According to LAK on r²SCAN geometries, an O atom (bonded to 2 In and 1 Ga; 2.96 Å from the defect) at interstitial H (charge -1; as H on metal; nearest metals In at 1.9 Å, In at 2.2 Å, In at 2.7 Å, In at 2.8 Å and Ga at 2.9 Å) in a-In–Ga–Zn–O with cation ratio In:Ga:Zn = 3:2:1 (remark: such values missed their lab check; a learned potential made the glass; usually not the lowest form at this charge) has a quadrupole coupling C_Q of ¹⁷O of 4.52 MHz. According to a collision-limit estimate on PBE0-D3(BJ), the gas-phase reaction TaMe5 → TaMe4 + Me (remark: not checked against measurements) has a log10 of an upper bound on the high-pressure rate constant in s⁻¹ (200 °C) of -6.3, a log10 of an upper bound on the high-pressure rate constant in s⁻¹ (300 °C) of -1.9 and a log10 of an upper bound on the high-pressure rate constant in s⁻¹ (400 °C) of 1.2. At the r²SCAN on HSE06 geometries level, the complex formed by Si replacing Y and N replacing O in C-type Y2O3 (charge -1, spin 1/2, on the Y site with 6 O at a mean 2.28 Å, about C1 symmetry, nucleus: Y with 6 O at 2.22 to 2.78 Å, 3.89 Å from the atom with the most spin) (remark: hardly checked against measurements for such a metal; this charge is never the stable one; the orbital term is left out, and may be large; the isotropic part lacks core polarization) shows an isotropic ⁸⁹Y hyperfine coupling a of -66.7 MHz and an axial ⁸⁹Y hyperfine coupling b (A∥ = a + 2b) of -5.57 MHz. According to DD-PBE0 on HSE06 geometries, the complex formed by a Ga monovacancy and Zn replacing Ga in wurtzite GaN (P6_3mc) (charge -1, spin 3/2, about C1 symmetry, nucleus: Ga with 4 N at 1.90 to 1.97 Å, 1.9 Å from the atom with the most spin) (remark: the isotropic part lacks core polarization) has an isotropic ⁶⁹Ga hyperfine coupling a of -34.3 MHz and an axial ⁶⁹Ga hyperfine coupling b (A∥ = a + 2b) of 0.50 MHz. According to hybrid DFT (HSE06), Hf on Al's site next to interstitial H in α-Al2O3 (R-3c) (net spin 0 μB at charge +2 and 1 μB at charge +1, in a metastable form at charge +2) (remark: one charge is never the lowest (negative U); the pair isn't bound at some charges) has a transition level above valence band (+2/+1) of 5.05 eV and a transition level below conduction band (+2/+1) of 3.07 eV. According to rev-vdW-DF2, MoO2Br2 adsorbed on Si-terminated tetragonal MoSi2(112) precovered with 5.6 I per nm² (1.24 nm² cell) (remark: this method missed its lab check on clean surfaces; the surface itself rearranges; the layer rearranges into a higher form than its reference, and a lower one may exist; the search may have missed a lower arrangement of the layer) has an adsorption energy (negative if bound) of -2.32 eV. At the PBEsol on rescaled r²SCAN geometries (VASP) level, interstitial Li at the I3 (T2) stacking fault on (0001) in Ge (P6_3/mmc) (in the q = +1 charge state) (remark: not checked against measurements) shows a segregation energy (on the lowest site in or beside the fault, negative if bound) of 0.028 eV. According to r²SCAN+rVV10, a single Ti adatom on Os(0001) (remark: this method missed its lab check on barriers) has a hopping diffusion barrier in the easiest direction of 0.440 eV.